Simulation summary

Y2Ni4ZnAs3 [C222], Au substitutional on Ni (site 2 of 3), substituted fraction x = 1/12 by HSE06 → ΔE_sub 1.0 eV
VTe3 [P21/m], isolated sheet, 2-layer-thick film by vdW-DF-C09 → work function Φ 4.7 eV
CaZrFe4Si4 [P4/mmm], neutral Zr monovacancy, 40 atoms per supercell by PBEsol (remark: doubtful) → D(E) averaged from about 0.4 eV below to about 0.4 eV above E_F 0.951 states/eV per atom, total spin moment per cell 6.161 μB
Pt9Sn2Sb [P4/mmm], neutral native Sn interstitial, 24-atom supercell, elemental reference states by HSE06 (remark: doubtful: it includes the strain energy of another functional's geometry) → formation energy 7.8 eV
NaSrVF6 [P312], neutral native Sr interstitial, 27 atoms per supercell by PBE0 → calculated widest DOS gap near the Fermi level E_F 3.816 eV, total spin moment per cell 8 μB, largest atomic spin magnetic moment 2.272 μB
SnZnSeTe, neutral Zn monovacancy in a sheet, 36 atoms per supercell by r2SCAN (remark: doubtful) → electron affinity χ 6.1 eV
Cu2MoO5 [C2/m] by PBEsol (remark: doubtful: the moment doesn't fit the electron count, so bands are partly filled on this k-mesh) → D(E) averaged from about 0.4 eV below to about 0.4 eV above E_F 0.342 states/eV per atom, spin polarization near the Fermi level -17.64 %, largest atomic spin magnetic moment 0.404 μB
BaFe2B2O7 [R32], S substitutional on O (2-fold site), substituted fraction x = 1/28 by r²SCAN+rVV10 (remark: not the ground state) → ΔE_sub 1.7 eV
TiGa2Al3 [P-4m2] by PET-OMAD-S (machine-learned potential) → atomic volume 16 Å3/atom
IrPdSi [F-43m], neutral interstitial H atom, 48 atoms per supercell by HSE06 → D(E) averaged from about 0.4 eV below to about 0.4 eV above E_F 0.274 states/eV per atom
Au3Al2 [Pnma], (100) facet, t_film = 6.0 Å by PBEsol → D(E) averaged from about 0.2 eV below to about 0.2 eV above E_F 0.393 states/eV per atom
stannite-type Cu2HgGeS4, Pd substitutional on Cu, substituted fraction x = 1/8 by r2SCAN → ΔE_sub 1.1 eV
RbLiTeCl6 [P312], neutral native Cl interstitial, 27 atoms per supercell by HSE06 → calculated energy separation between the highest filled and lowest empty states 2.038 eV, total spin moment per cell 1 μB, largest atomic spin magnetic moment 0.646 μB
Cr2AsPS8 [Cm] by rVV10 → enthalpy of formation -0.5 eV atom⁻¹
CdHg2Se3 [Cmc21] by r2SCAN → enthalpy of formation -0.4 eV atom⁻¹
Li3CuCl4 [R3m], O substitutional on Cl (site 4 of 4), substituted fraction x = 1/16 by RS-DDH → calculated energy separation between the highest filled and lowest empty states 0.000 eV, total spin moment per cell 1 μB, largest atomic spin magnetic moment 0.384 μB
BeNaAgSiSe4 [I-4] by HSE06 → calculated band gap 2.7 eV
ZrTiTe4 [P2/m], Ga substituting for Ti, 1 in 4 by MS-PBEl (remark: doubtful: it includes the strain energy of another functional's geometry) → ΔE_sub 2.4 eV
NiAl [P3m1] by PBEsol → lattice parameter a 2.719 angstrom, c 11.69 angstrom, density 5.706 g/cm³, mean nearest-neighbour (NN) spacing 2.421 angstrom, shortest interatomic distance d_min 2.403 angstrom [measured: NiAl (Pm-3m): density = 5.86 g/cm³]
CaAg2GeSi [I4mm], (100) surface, 8.5 Å film by HSE03 → calculated band gap 0.0 eV
TaMo3S4Se4, P substituting for S (site 2 of 4) in a sheet, 1 in 12 by PET-OMAD-S (machine-learned potential) → ΔE_sub 1.4 eV
HfTi6Sn4 [R-3m], (10-11) facet, t_film = 9.5 Å by r2SCAN → mean nearest-neighbour (NN) spacing 2.767 angstrom, film thickness measured between the outermost atomic centers 7.978 angstrom, shortest interatomic distance d_min 2.703 angstrom
Ta2Sn3Se10 [P-1], Bi substitutional on Sn (site 1 of 2), substituted fraction x = 1/6 by HSE06+D3(BJ) → ΔE_sub 0.8 eV
Ti2VC2 [C2/m], neutral vanadium on the Ti site (4-fold site), 30 atoms per supercell by r2SCAN → D(E) averaged from about 0.4 eV below to about 0.4 eV above E_F 0.541 states/eV per atom